DFT results

[r2SCAN + T-matrix and Boltzmann transport] 4H-SiC, chromium at an interstitial site (Crᵢ), 4H structure, +1 charge state, spin moment 1 μB, carrier scattering excluded, n_def = 1×10²⁰ cm⁻³, isotropic average (remark: this method missed its lab check on dopants that give free carriers; the defect's scattering is probably a little low; leaves out scattering by the defect's spin or reorientation): lattice thermal conductivity at 300 K with defect scattering from force-constant changes only (defect mass neglected) = 315 W/mK
[HSE06 (partly with r2SCAN force constants) + T-matrix and Boltzmann transport] C in Fd-3m, I on C's site, charge +2, 1 unpaired electron, no free-carrier scattering, 1e20 defects/cm³ (remark: the same calculation in r2SCAN missed its lab check on dopants that give free carriers; leaves out scattering by the defect's spin or reorientation; from a small supercell, whose images affect the defect strongly): lattice thermal conductivity at 300 K with defect scattering from the mass difference only = 558 W/mK, LTC at 300 K with the defect modelled solely by changes in interatomic force constants = 482 W/mK
[HSE06 (partly with r2SCAN force constants) + T-matrix and Boltzmann transport] GaInZnO₄ in R3m, vanadium atom occupying a zinc lattice site, modeled as ordered, 1 x 10^20 defects per cm^3 of charge +1 and 2 unpaired spins, ignoring phonon scattering by free carriers, mean over all directions (remark: the same calculation in r2SCAN missed its lab check on dopants that give free carriers; leaves out scattering by the defect's spin or reorientation; the real, disordered material conducts heat much less well): lattice thermal conductivity at 300 K with defect scattering from the mass difference only = 24.4 W/mK
[PBEsol (partly with r2SCAN force constants) + T-matrix and Boltzmann transport] cubic BN, iron at an interstitial site (Feᵢ), q = -1, 1 unpaired spin, without phonon-carrier scattering (remark: the same calculation in r2SCAN missed its lab check on dopants that give free carriers; the defect's scattering is probably a little low; leaves out scattering by the defect's spin or reorientation; may not be converged in the phonon mesh; rough, as it's largely extrapolated to long waves; from a small supercell, whose images affect the defect strongly; sensitive to a small gap between the defect's levels): phononic thermal conductivity at 300 K with 1 × 10²¹ defects per cubic centimetre = 57.2 W/mK
[PBEsol (partly with r2SCAN force constants) + T-matrix and Boltzmann transport] beta-Si₃N₄, strontium atom occupying a silicon lattice site (SrSi), q = -2, Sr relaxed off-site to a vacancy–interstitial-like geometry, no electron–phonon scattering, isotropic average (remark: the same calculation in r2SCAN missed its lab check on dopants that give free carriers; the defect's scattering is probably a little low; this method makes the pure crystal's conductivity far too high): phonon thermal conductivity at 300 K and a defect density of 1 × 10¹⁷ cm⁻³ = 162 W/mK, lattice thermal conductivity at 300 K for a defect concentration of 1 × 10¹⁸ cm⁻³ = 155 W/mK, phonon thermal conductivity at 300 K and a defect density of 1 × 10¹⁹ cm⁻³ = 121 W/mK, lattice thermal conductivity κL (300 K, 1e20 defects/cm³) = 52.7 W/mK
[PBEsol (partly with r2SCAN force constants) + T-matrix and Boltzmann transport] ZnTe in F-43m, As on Zn's site, charge +1, no free-carrier scattering (remark: the same calculation in r2SCAN missed its lab check on dopants that give free carriers; the defect's scattering is probably a little low; from a small supercell, whose images affect the defect strongly): phonon thermal conductivity at 300 K and a defect density of 1 × 10¹⁷ cm⁻³ = 21.5 W/mK, lattice thermal conductivity at 300 K for a defect concentration of 1 × 10¹⁸ cm⁻³ = 20.8 W/mK, phonon thermal conductivity at 300 K and a defect density of 1 × 10¹⁹ cm⁻³ = 16.6 W/mK, lattice thermal conductivity κL (300 K, 1e20 defects/cm³) = 9.09 W/mK, phononic thermal conductivity at 300 K with 1 × 10²¹ defects per cubic centimetre = 3.81 W/mK
[HSE06 (partly with r2SCAN force constants) + T-matrix and Boltzmann transport] zinc-blende InAs, boron at an interstitial site (Bᵢ), defect charge +1, carrier-phonon scattering not included (remark: the same calculation in r2SCAN missed its lab check on dopants that give free carriers; the defect's scattering is probably a little low; from a small supercell, whose images affect the defect strongly): phonon thermal conductivity at 300 K and a defect density of 1 × 10¹⁷ cm⁻³ = 27.1 W/mK, lattice thermal conductivity at 300 K for a defect concentration of 1 × 10¹⁸ cm⁻³ = 25.9 W/mK, phonon thermal conductivity at 300 K and a defect density of 1 × 10¹⁹ cm⁻³ = 20.5 W/mK, lattice thermal conductivity κL (300 K, 1e20 defects/cm³) = 11.8 W/mK, phononic thermal conductivity at 300 K with 1 × 10²¹ defects per cubic centimetre = 5.40 W/mK
[PBEsol (partly with r2SCAN force constants) + T-matrix and Boltzmann transport] rock-salt MgO, hafnium atom occupying a magnesium lattice site (HfMg), charge state +1, 1 unpaired electron, free-carrier scattering neglected, defect concentration 1 × 10²⁰ cm⁻³ (remark: the same calculation in r2SCAN missed its lab check on dopants that give free carriers; the defect's scattering is probably a little low; leaves out scattering by the defect's spin or reorientation; the force constants are rough; sensitive to a small gap between the defect's levels): LTC at 300 K with the defect modelled solely by changes in interatomic force constants = 36.0 W/mK
[HSE06 (partly with r2SCAN force constants) + T-matrix and Boltzmann transport] zinc-blende ZnSe in F4̄3m, phosphorus atom occupying a zinc lattice site (PZn), charge +1, defect conc. 1E20 cm-3, w/o free-carrier scattering (remark: the same calculation in r2SCAN missed its lab check on dopants that give free carriers; the defect's scattering is probably a little low; from a small supercell, whose images affect the defect strongly; rough, as an atom is too loosely held to be harmonic): kL (T = 300 K, boundary scattering length 20 nm) = 3.00 W/mK, kL (T = 300 K, boundary scattering length 100 nm) = 4.63 W/mK, kL (T = 300 K, boundary scattering length 1000 nm) = 5.81 W/mK
[HSE06 (partly with r2SCAN force constants) + T-matrix and Boltzmann transport] zinc-blende BP in F4̄3m, molybdenum atom occupying a boron lattice site (MoB), uncharged, spin moment 1 μB per defect, 1e20 defects per cm³ (remark: the same calculation in r2SCAN missed its lab check; leaves out scattering by the defect's spin or reorientation; rough, as its electronic state depends on the k-points; the force constants are rough): lattice thermal conductivity at 300 K with defect scattering from the mass difference only = 162 W/mK, LTC at 300 K with the defect modelled solely by changes in interatomic force constants = 205 W/mK
[HSE06 (partly with r2SCAN force constants) + T-matrix and Boltzmann transport] zinc-blende InP in F4̄3m, gold at an interstitial site (Auᵢ), charge +1, defect conc. 1E20 cm-3, w/o free-carrier scattering (remark: the same calculation in r2SCAN missed its lab check on dopants that give free carriers; the defect's scattering is probably a little low; rough, as an atom is too loosely held to be harmonic): kL (T = 300 K, boundary scattering length 20 nm) = 3.19 W/mK, kL (T = 300 K, boundary scattering length 100 nm) = 5.82 W/mK, kL (T = 300 K, boundary scattering length 1000 nm) = 9.10 W/mK
[r2SCAN + T-matrix and Boltzmann transport] 2H-AlN, molybdenum atom occupying an aluminum lattice site (MoAl), q = -1, S = 4/2, without phonon–carrier scattering, orientational average (remark: this method missed its lab check on dopants that give free carriers; the defect's scattering is probably a little low; leaves out scattering by the defect's spin or reorientation; rough, as an atom is too loosely held to be harmonic): phonon thermal conductivity at 300 K and a defect density of 1 × 10¹⁷ cm⁻³ = 342 W/mK, lattice thermal conductivity at 300 K for a defect concentration of 1 × 10¹⁸ cm⁻³ = 325 W/mK, phonon thermal conductivity at 300 K and a defect density of 1 × 10¹⁹ cm⁻³ = 247 W/mK, lattice thermal conductivity κL (300 K, 1e20 defects/cm³) = 103 W/mK, phononic thermal conductivity at 300 K with 1 × 10²¹ defects per cubic centimetre = 25.2 W/mK
[r2SCAN + T-matrix and Boltzmann transport] zinc-blende GaSb in F4̄3m, manganese atom occupying a gallium lattice site (MnGa), q = -1, S = 5/2, without phonon–carrier scattering, n_def = 1×10²⁰ cm⁻³ (remark: this method missed its lab check on dopants that give free carriers; leaves out scattering by the defect's spin or reorientation): lattice thermal conductivity at 300 K with defect scattering from the mass difference only = 35.7 W/mK
[r2SCAN + T-matrix and Boltzmann transport] alpha-Al₂O₃ in R3̄c, iron at an interstitial site (Feᵢ), 1×10^20 uncharged defects per cm³, each with 2 unpaired electrons (remark: this method missed its lab check; leaves out scattering by the defect's spin or reorientation; may not be converged in the phonon mesh): in-plane (⊥ c) lattice thermal conductivity at 300 K = 25.2 W/mK, κL ∥ c at 300 K = 27.7 W/mK
[PBEsol (partly with r2SCAN force constants) + T-matrix and Boltzmann transport] wurtzite BeO in P63mc, interstitial B, charge +3, no free-carrier scattering, 1e20 defects/cm³ (remark: the same calculation in r2SCAN missed its lab check on dopants that give free carriers; the defect's scattering is probably a little low): in-plane (⊥ c) lattice thermal conductivity at 300 K = 158 W/mK, κL ∥ c at 300 K = 152 W/mK
[r2SCAN + T-matrix and Boltzmann transport] Si-I, iridium at a substitutional site (IrSi), defect charge -1, carrier-phonon scattering not included (remark: this method missed its lab check on dopants that give free carriers; rough, as its electronic state depends on the k-points): phonon thermal conductivity at 300 K and a defect density of 1 × 10¹⁷ cm⁻³ = 160 W/mK, lattice thermal conductivity at 300 K for a defect concentration of 1 × 10¹⁸ cm⁻³ = 140 W/mK, phonon thermal conductivity at 300 K and a defect density of 1 × 10¹⁹ cm⁻³ = 94.4 W/mK, lattice thermal conductivity κL (300 K, 1e20 defects/cm³) = 37.8 W/mK
[HSE06 (partly with r2SCAN force constants) + T-matrix and Boltzmann transport] monoclinic ZrO₂ in P2₁/c, germanium atom occupying a zirconium lattice site (GeZr), defect charge q = 0, n_def = 1 × 10^20 cm^-3, orientation-averaged (remark: the same calculation in r2SCAN missed its lab check; the host's anharmonic force constants fit less well than usual): lattice thermal conductivity at 300 K with defect scattering from the mass difference only = 10.6 W/mK, LTC at 300 K with the defect modelled solely by changes in interatomic force constants = 9.10 W/mK
[HSE06 (partly with r2SCAN force constants) + T-matrix and Boltzmann transport] zinc-blende AlP in F-43m, Cr on Al's site, charge +1, 2 unpaired electrons, no free-carrier scattering, 1e20 defects/cm³ (remark: the same calculation in r2SCAN missed its lab check on dopants that give free carriers; leaves out scattering by the defect's spin or reorientation): lattice thermal conductivity at 300 K with defect scattering from the mass difference only = 79.6 W/mK
[HSE06 (partly with r2SCAN force constants) + T-matrix and Boltzmann transport] wurtzite ZnO in P63mc, B on O's site, charge +3, B relaxed off the site, like an interstitial beside a vacancy, no free-carrier scattering, 1e20 defects/cm³ (remark: the same calculation in r2SCAN missed its lab check on dopants that give free carriers; the defect's scattering is probably a little low; from a small supercell, whose images affect the defect strongly; the force constants are rough): in-plane (⊥ c) lattice thermal conductivity at 300 K = 20.6 W/mK, κL ∥ c at 300 K = 19.2 W/mK
[HSE06 (partly with r2SCAN force constants) + T-matrix and Boltzmann transport] zinc-blende GaP in F4̄3m, aluminum at an interstitial site (Alᵢ), charge +1, defect conc. 1E20 cm-3, w/o free-carrier scattering (remark: the same calculation in r2SCAN missed its lab check on dopants that give free carriers; the defect's scattering is probably a little low; may not be converged in the phonon mesh): kL (T = 300 K, boundary scattering length 20 nm) = 5.64 W/mK, kL (T = 300 K, boundary scattering length 100 nm) = 10.6 W/mK, kL (T = 300 K, boundary scattering length 1000 nm) = 18.9 W/mK
[PBEsol (partly with r2SCAN force constants) + T-matrix and Boltzmann transport] hexagonal GaN, lead atom occupying a gallium lattice site (PbGa), charge -1, defect conc. 1E20 cm-3, w/o free-carrier scattering (remark: the same calculation in r2SCAN missed its lab check on dopants that give free carriers; the defect's scattering is probably a little low): in-plane (⊥ c) lattice thermal conductivity at 300 K = 72.9 W/mK, κL ∥ c at 300 K = 70.1 W/mK
[PBEsol (partly with r2SCAN force constants) + T-matrix and Boltzmann transport] β-Ga₂O₃ in C2/m, iron atom occupying a gallium lattice site (FeGa), Ga octahedral site, q=+1, 2 unpaired spins, no phonon scattering by free carriers, 1E20 cm-3, average over directions (remark: the same calculation in r2SCAN missed its lab check on dopants that give free carriers; leaves out scattering by the defect's spin or reorientation; the change in the bonds probably reaches beyond the atoms calculated; sensitive to a small gap between the defect's levels): lattice thermal conductivity at 300 K with defect scattering from the mass difference only = 16.9 W/mK
[r2SCAN + T-matrix and Boltzmann transport] zinc-blende Ge₀.₅Si₀.₅, iridium atom occupying a germanium lattice site (IrGe), ordered structure, neutral charge state with 1 unpaired electron (remark: this method missed its lab check; leaves out scattering by the defect's spin or reorientation; rough, as it's largely extrapolated to long waves; the real, disordered material conducts heat much less well): phononic thermal conductivity at 300 K with 1 × 10²¹ defects per cubic centimetre = 9.57 W/mK
[PBEsol (partly with r2SCAN force constants) + T-matrix and Boltzmann transport] diamond-cubic Ge in Fd3̄m, sodium at a substitutional site (NaGe), charge state -3, Na relaxed off-center, resembling an interstitial–vacancy pair, free-carrier scattering neglected (remark: the same calculation in r2SCAN missed its lab check on dopants that give free carriers; rough, as it's largely extrapolated to long waves; from a small supercell, whose images affect the defect strongly; the host's gap nearly or wholly closes in this functional; rough, as an atom is too loosely held to be harmonic; sensitive to a small gap between the defect's levels): phononic thermal conductivity at 300 K with 1 × 10²¹ defects per cubic centimetre = 6.47 W/mK